| compound | case | theory | remark | Ga 2p core-level shift (CLS) from the mean Ga binding energy in the pristine film [eV] |
|---|---|---|---|---|
| a-InGaO (In:Ga = 2:1) | Ga atom (neighbours O at 1.81, 1.87, 1.88 and 1.94 Å; nearest metal Ga at 2.89 Å; 2.6 Å from the defect) at an O vacancy (charge +2; the missing O was bonded to 2 In and 1 Ga; nearest metals Ga at 2.6 Å, In at 2.6 Å, In at 2.8 Å, In at 3.2 Å and In at 3.4 Å) | HSE06 ΔSCF on r2SCAN geometries | not checked against measurements; a learned potential made the glass; includes a lasting rearrangement of the glass; without the cell's charged background, about 0.2 eV higher per unit of positive charge | 0.38 |
| amorphous In-Ga-Zn oxide (In:Ga:Zn = 3:1:1) | Ga atom (neighbours O at 1.91, 1.96, 1.97, 1.98 and 2.18 Å; H at 1.76 Å; nearest metal Zn at 2.91 Å; 1.76 Å from the defect) at interstitial H (charge -1; as H on metal; nearest metals Ga at 1.8 Å, In at 1.9 Å, Zn at 3.0 Å, In at 3.4 Å and In at 3.4 Å) | r2SCAN ΔSCF | not checked against measurements; a learned potential made the glass; usually not the lowest form at this charge; without the cell's charged background, about 0.2 eV higher per unit of positive charge | -0.22 |
| glassy Ga2O3 | Ga atom (with a share of the trapped electrons; neighbours O at 1.86, 1.88 and 2.12 Å; nearest metal Ga at 2.37 Å; 1.75 Å from the defect) at an O vacancy with one H 3.0 Å away (charge -1; as H on metal; the missing O was bonded to 3 Ga; the metals nearest to the vacant site are Ga at 1.0 Å, Ga at 1.8 Å, Ga at 2.5 Å, Ga at 3.0 Å and Ga at 3.2 Å) | r2SCAN ΔSCF | not checked against measurements; a learned potential made the glass; metals trap two of the electrons; includes a lasting rearrangement of the glass; without the cell's charged background, about 0.2 eV higher per unit of positive charge | -0.34 |
| a-InGaO (In:Ga = 1:2) | Ga atom (neighbours O at 1.79, 1.83, 1.86 and 1.90 Å; nearest metal Ga at 2.92 Å; 2.4 Å from the defect) at interstitial H (charge +1; as a hydroxyl; nearest metals Ga at 2.4 Å, Ga at 2.4 Å, Ga at 3.0 Å, Ga at 3.1 Å and In at 3.4 Å) | HSE06 ΔSCF on r2SCAN geometries | not checked against measurements; a learned potential made the glass; without the cell's charged background, about 0.2 eV higher per unit of positive charge | 0.63 |